Simulation summary

Compound & Method & Remark & Vacancy-mediated migration barrier of substitutional Ag on Cu sites along [001], as an Ag–vacancy pair [eV] & Vacancy-mediated migration barrier of substitutional Ag on Cu sites along [1-20], as an Ag–vacancy pair [eV] & Barrier to silver migration by an interstitial or interstitialcy mechanism along [001] [eV] & Barrier to silver migration by an interstitial or interstitialcy mechanism along [1-20] [eV] \\
\hline
silver diffusion along the Σ5 (210)[001] symmetric tilt grain boundary in fcc copper & DFT (r2SCAN) & this method missed its lab check & 1.11 & 1.11 & 1.35 & 1.42 \\